Simulation summary

formula, space group, system, method, remark, result
sapphire (Al2O3), -, "Ca–Cu defect pair (Ca_Al–Cu_i), charge +1, spin 1/2, about C1 symmetry, nucleus: O with 4 Al at 1.89 to 2.09 Å and 1 Cu at 2.03 Å, 2.03 Å from the atom with the most spin", r2SCAN on HSE06 geometries, in a test radical the isotropic part was over 25% off the all-electron value, "isotropic part of the ¹⁷O hyperfine tensor -12.1 MHz; axial component of the ¹⁷O hyperfine tensor, (A∥ − A_iso)/2 -7.08 MHz"
m-HfO2, -, "Ba–vacancy defect pair (Ba_Hf–V_O), charge -3, spin 1/2, on the O site with 3 Hf at a mean 2.08 Å, about C1 symmetry, nucleus: O with 3 Hf at 2.06 to 2.11 Å, 3.69 Å from the atom with the most spin", DD-PBE0 on HSE06 geometries, -, "isotropic part of the ¹⁷O hyperfine tensor -24.5 MHz; axial component of the ¹⁷O hyperfine tensor, (A∥ − A_iso)/2 -4.28 MHz; nuclear quadrupole coupling constant of ¹⁷O 1.30 MHz; Voronoi spin population of the atom 0.069 electrons"
monoclinic ZrO2, No. 14, "Ge–vacancy defect pair (Ge_Zr–V_O), charge +1, spin 1/2, on the O site with 3 Zr at a mean 2.09 Å, about C1 symmetry, nucleus: O with 1 Ge at 2.09 Å and 3 Zr at 2.15 to 2.29 Å, 2.09 Å from the atom with the most spin", HSE06, this charge is never the stable one, "isotropic part of the ¹⁷O hyperfine tensor -76.2 MHz; axial component of the ¹⁷O hyperfine tensor, (A∥ − A_iso)/2 -15.7 MHz; nuclear quadrupole coupling constant of ¹⁷O -2.77 MHz; electric field gradient asymmetry parameter 0.36; Voronoi spin population of the atom 0.102 electrons; integrated s spin density inside the atomic PAW sphere 0.009 electrons"